Simulation summary

Task: estimate the r²SCAN result for a two-dimensional crystal of BN (boron nitride) (P-6m2) (2-layer-thick film) (remark: doubtful).
Answer: E_vac − E_CBM 1.06 eV
Experimentally, BN (cubic, F-43m) has an electron affinity of -0.3 eV.

Q: What does PBEsol give for InTl2GaSe4 (1 1 0) (P2/m) (10.2-Å-thick slab)?
A: The E_vac − E_CBM is 4.85 eV.

Task: estimate the PBE0@PBE result for a sheet of HfPtS2Se2 (Pm) (1 layer) (remark: doubtful).
Answer: E_vac − E_CBM 4.33 eV

Task: estimate the PBEsol result for the (010) surface of Zn5SSe3Te (Imm2) (4.0 Å film).
Answer: E_vac − E_CBM 3.36 eV